First-principles data

We ran rev-vdW-DF2 on an ordered monolayer of the aminosilane C10H12F5NSi (O-H* + R-SiMe2(NMe2) → O-SiMe2R* + HNMe2, R = pentafluorophenyl) on hydroxylated α-Al2O3(0001) (15.3 bridging OH/nm²) (remark: not checked against measurements; a small difference, which magnifies errors; at one density or more, includes a rearrangement of the surface) and found that its energy change per molecule added on taking the packing density from 2.56 to 3.41 per nm² (negative if energy is released) is 5.1 eV. We ran rev-vdW-DF2 on an ordered monolayer of the alkene C10H20 (Ge-H* + R-CH=CH2 → Ge-CH2CH2R*, R = octyl) on Ge(111):H (1 H per topmost Ge) (remark: not checked against measurements; a small difference, which magnifies errors) and found that its energy change per molecule added on taking the packing density from 3.61 to 4.81 per nm² (negative if energy is released) is -2.0 eV. When an ordered monolayer of the phosphonic acid C11H25O4P (R-PO(OH)2 → RPO3H* + H*, R = 11-hydroxyundecyl, H* on a surface anion) on bare GaN(10-10) surface is calculated with BEEF-vdW on rev-vdW-DF2 geometries (remark: not checked against measurements; a small difference, which magnifies errors; at one density or more, protons moved, so the layer isn't quite the equation's product), the energy change per molecule added on taking the packing density from 2.43 to 3.04 per nm² (negative if energy is released) is -6.5 eV and the energy change per molecule added on taking the packing density from 3.04 to 4.06 per nm² (negative if energy is released) is -2.2 eV. We ran optB88-vdW on rev-vdW-DF2 geometries on an ordered monolayer of the alcohol C10H5F17O (R-OH → RO* + H*, R = 1H,1H,2H,2H-perfluorodecyl, H* on a surface anion) on bare monoclinic ZrO2(001) (remark: not checked against measurements; the surface may rebuild to a lower form; a small difference, which magnifies errors) and found that its energy change per molecule added on taking the packing density from 2.48 to 3.73 per nm² (negative if energy is released) is -2.7 eV. When an ordered monolayer of the phosphonic acid C7H9O3P (R-PO(OH)2 → RPO3H* + H*, R = benzyl, H* on a surface anion) on bare AlN(10-10) surface is calculated with r2SCAN+rVV10 on rev-vdW-DF2 geometries (remark: not checked against measurements; a small difference, which magnifies errors; at one density or more, protons moved, so the layer isn't quite the equation's product), the energy change per molecule added on taking the packing density from 2.59 to 3.24 per nm² (negative if energy is released) is -6.8 eV. When an ordered monolayer of the sulfonic acid C8H18O3S (R-SO3H → RSO3* + ½ H2, R = octyl) on bare TiN(100) surface is calculated with BEEF-vdW on rev-vdW-DF2 geometries (remark: not checked against measurements; a small difference, which magnifies errors), the energy change per molecule added on taking the packing density from 3.20 to 3.74 per nm² (negative if energy is released) is -1.4 eV and the energy change per molecule added on taking the packing density from 3.74 to 4.48 per nm² (negative if energy is released) is -3.2 eV. When an ordered monolayer of the carboxylic acid C13H26O2 (R-COOH → RCOO* + ½ H2, R = dodecyl) on bare Ir(111) surface is calculated with rev-vdW-DF2 (remark: not checked against measurements; a thicker slab probably binds a little more strongly; a small difference, which magnifies errors), the energy change per molecule added on taking the packing density from 3.93 to 4.49 per nm² (negative if energy is released) is -2.1 eV and the energy change per molecule added on taking the packing density from 4.49 to 5.24 per nm² (negative if energy is released) is -0.9 eV. We ran r2SCAN+rVV10 on rev-vdW-DF2 geometries on an ordered monolayer of the alkyne C12H5F17 (R-C≡CH → RCC* + ½ H2, R = 1H,1H,2H,2H-perfluorodecyl) on bare Cu(100) (remark: not checked against measurements; a small difference, which magnifies errors) and found that its energy change per molecule added on taking the packing density from 2.25 to 2.63 per nm² (negative if energy is released) is -2.8 eV and its energy change per molecule added on taking the packing density from 2.63 to 3.16 per nm² (negative if energy is released) is -2.3 eV. We ran rev-vdW-DF2 on an ordered monolayer of the phosphonic acid C18H39O3P (R-PO(OH)2 → RPO3* + H2, R = octadecyl) on bare Ta(110) surface (remark: not checked against measurements; a small difference, which magnifies errors) and found that its energy change per molecule added on taking the packing density from 3.72 to 4.35 per nm² (negative if energy is released) is -3.4 eV and its energy change per molecule added on taking the packing density from 4.35 to 5.21 per nm² (negative if energy is released) is -3.9 eV. When an ordered monolayer of the alcohol C12H26O (R-OH → RO* + H*, R = dodecyl, H* on a surface anion) on unpassivated (110) face of rutile-structured SnO2 is calculated with r2SCAN+rVV10 on rev-vdW-DF2 geometries (remark: not checked against measurements; sensitive to the slab's thickness; a small difference, which magnifies errors; at one density or more, protons moved, so the layer isn't quite the equation's product), the energy change per molecule added on taking the packing density from 3.11 to 4.66 per nm² (negative if energy is released) is -1.7 eV. When an ordered monolayer of the amine C4H11N (R-NH2 → RNH2*, R = butyl) on bare β-Ga2O3(010) is calculated with optB88-vdW on rev-vdW-DF2 geometries (remark: not checked against measurements; the uncoated surface has a lower, rebuilt form; a small difference, which magnifies errors; at one density or more, includes a rearrangement of the surface), the energy change per molecule added on taking the packing density from 1.46 to 2.91 per nm² (negative if energy is released) is -2.0 eV and the energy change per molecule added on taking the packing density from 2.91 to 4.37 per nm² (negative if energy is released) is -1.7 eV. We ran rev-vdW-DF2 on an ordered monolayer of the carboxylic acid C12H25NO2 (R-COOH → RCOO* + ½ H2, R = 11-aminoundecyl) on bare Ru(0001) surface (remark: not checked against measurements; a small difference, which magnifies errors) and found that its energy change per molecule added on taking the packing density from 3.97 to 4.54 per nm² (negative if energy is released) is -2.2 eV and its energy change per molecule added on taking the packing density from 4.54 to 5.29 per nm² (negative if energy is released) is -2.0 eV. When an ordered monolayer of the phosphonic acid C4H11O3P (R-PO(OH)2 → RPO3* + H2, R = butyl) on bare NiAl(110) surface is calculated with rev-vdW-DF2 (remark: not checked against measurements; a small difference, which magnifies errors; at one density or more, the molecules pull a cation off the surface, and may etch it), the energy change per molecule added on taking the packing density from 3.46 to 4.33 per nm² (negative if energy is released) is 0.5 eV. When an ordered monolayer of the thiol C11H22S (R-SH → RS* + ½ H2, R = undec-10-enyl) on bare Ni(111) surface is calculated with r2SCAN+rVV10 on rev-vdW-DF2 geometries (remark: not checked against measurements; a small difference, which magnifies errors), the energy change per molecule added on taking the packing density from 3.85 to 4.81 per nm² (negative if energy is released) is -2.5 eV and the energy change per molecule added on taking the packing density from 4.81 to 5.50 per nm² (negative if energy is released) is -3.0 eV. We ran r2SCAN+rVV10 on rev-vdW-DF2 geometries on an ordered monolayer of the thiol C6H6S (R-SH → RS* + H*, R = phenyl, H* on a surface anion) on bare hexagonal La2O3(0001) (remark: not checked against measurements; a small difference, which magnifies errors; at one density or more, includes a rearrangement of the surface) and found that its energy change per molecule added on taking the packing density from 2.99 to 3.74 per nm² (negative if energy is released) is -2.6 eV and its energy change per molecule added on taking the packing density from 3.74 to 4.99 per nm² (negative if energy is released) is -0.3 eV. We ran BEEF-vdW on rev-vdW-DF2 geometries on an ordered monolayer of the thiol C4H10S (R-SH → RS* + H*, R = butyl, H* on a surface anion) on bare MgO(100) surface (remark: not checked against measurements; a small difference, which magnifies errors; at one density or more, protons moved, so the layer isn't quite the equation's product) and found that its energy change per molecule added on taking the packing density from 3.25 to 3.79 per nm² (negative if energy is released) is -1.0 eV and its energy change per molecule added on taking the packing density from 3.79 to 4.55 per nm² (negative if energy is released) is -0.6 eV. We ran optB88-vdW on rev-vdW-DF2 geometries on an ordered monolayer of the carboxylic acid C7H5F9O2 (R-COOH → RCOO* + H*, R = 1H,1H,2H,2H-perfluorohexyl, H* on a surface anion) on adsorbate-free monoclinic WO3(001) surface (remark: not checked against measurements; a small difference, which magnifies errors; at one density or more, protons moved, so the layer isn't quite the equation's product) and found that its energy change per molecule added on taking the packing density from 1.84 to 3.69 per nm² (negative if energy is released) is -2.3 eV. When an ordered monolayer of the amine C4H11N (R-NH2 → RNH2*, R = butyl) on bare RuO2(110) surface is calculated with optB88-vdW on rev-vdW-DF2 geometries (remark: not checked against measurements; r2SCAN+rVV10's magnetism here may be an artefact; a small difference, which magnifies errors; at one density or more, without spin, though the layer may be magnetic), the energy change per molecule added on taking the packing density from 2.55 to 3.40 per nm² (negative if energy is released) is -1.6 eV and the energy change per molecule added on taking the packing density from 3.40 to 5.10 per nm² (negative if energy is released) is -0.9 eV. When an ordered monolayer of the aminosilane C12H29NSi (O-H* + R-SiMe2(NMe2) → O-SiMe2R* + HNMe2, R = octyl) on Si(111), with one OH on each top Si atom is calculated with r2SCAN+rVV10 on rev-vdW-DF2 geometries (remark: not checked against measurements; a small difference, which magnifies errors; at one density or more, includes a rearrangement of the surface), the energy change per molecule added on taking the packing density from 2.61 to 3.13 per nm² (negative if energy is released) is 0.7 eV. When an ordered monolayer of the phosphonic acid C12H11O3P (R-PO(OH)2 → RPO3H* + ½ H2, R = biphenyl-4-yl) on bare Al(111) is calculated with rev-vdW-DF2 (remark: not checked against measurements; a thicker slab binds a little more weakly; a small difference, which magnifies errors; at one density or more, a proton has passed between the heads, so the equation gives their average form), the energy change per molecule added on taking the packing density from 3.63 to 4.15 per nm² (negative if energy is released) is -2.6 eV and the energy change per molecule added on taking the packing density from 4.15 to 4.84 per nm² (negative if energy is released) is -2.3 eV. We ran BEEF-vdW on rev-vdW-DF2 geometries on an ordered monolayer of the phosphonic acid C10H6F17O3P (R-PO(OH)2 → RPO3H* + ½ H2, R = 1H,1H,2H,2H-perfluorodecyl) on bare Re(0001) (remark: not checked against measurements; a small difference, which magnifies errors) and found that its energy change per molecule added on taking the packing density from 2.54 to 3.05 per nm² (negative if energy is released) is -3.0 eV and its energy change per molecule added on taking the packing density from 3.05 to 3.81 per nm² (negative if energy is released) is -2.0 eV. We ran r2SCAN+rVV10 on rev-vdW-DF2 geometries on an ordered monolayer of the alkene C8H8 (C-H* + R-CH=CH2 → C-CH2CH2R*, R = phenyl) on diamond(111) fully terminated by H, one H per top-layer C atom (remark: not checked against measurements; a small difference, which magnifies errors) and found that its energy change per molecule added on taking the packing density from 3.65 to 4.56 per nm² (negative if energy is released) is -1.4 eV and its energy change per molecule added on taking the packing density from 4.56 to 5.21 per nm² (negative if energy is released) is 2.5 eV. When an ordered monolayer of the phosphonic acid C8H19O3P (R-PO(OH)2 → RPO3H* + ½ H2, R = octyl) on bare Nb(110) is calculated with BEEF-vdW on rev-vdW-DF2 geometries (remark: not checked against measurements; a small difference, which magnifies errors), the energy change per molecule added on taking the packing density from 3.72 to 4.34 per nm² (negative if energy is released) is -2.8 eV and the energy change per molecule added on taking the packing density from 4.34 to 5.21 per nm² (negative if energy is released) is -1.6 eV. We ran r2SCAN+rVV10 on rev-vdW-DF2 geometries on an ordered monolayer of the phosphonic acid C18H39O3P (R-PO(OH)2 → RPO3H* + ½ H2, R = octadecyl) on bare RuAl(110) surface (remark: not checked against measurements; r2SCAN+rVV10's magnetism here may be an artefact; a small difference, which magnifies errors) and found that its energy change per molecule added on taking the packing density from 3.19 to 3.99 per nm² (negative if energy is released) is -3.0 eV.